PBEsol run on BaYSe2Cl in #123 finished: computed smallest direct gap = 1.657 eV